Calculated properties

NiTeO₄ [No. 14] | DFT-HSE06 (remark: with a line 91% as strong at 686 cm⁻¹) | ν of the strongest IR band at the HSE06 level: 666 1/cm